[r2SCAN] kingstonite (Rh3S4) (C2/m), neutral Rh vacancy (site 2 of 4), 42-atom cell: mean outward NN displacement Δr around the defect = -0.005 Å, max. displacement of host atoms = 0.079 Å
[r2SCAN] Sr2As (I4/mmm), V_Sr× center (8-fold site), calculated in a cell of 30 atoms: mean outward NN displacement Δr around the defect = -0.136 Å, max. displacement of host atoms = 0.499 Å
[r2SCAN] NiAgCu4Al2 (R3m), Al_Cu× center (next to 3 Ag, 6 Al, 2 Cu and 3 Ni), calculated in a cell of 32 atoms: mean outward NN displacement Δr around the defect = 0.003 Å, max. displacement of host atoms = 0.065 Å
[PBEsol] In4Al3AsSb6 (Cm), V_In× center (site 3 of 4), calculated in a cell of 42 atoms: mean outward NN displacement Δr around the defect = -0.450 Å, max. displacement of host atoms = 0.618 Å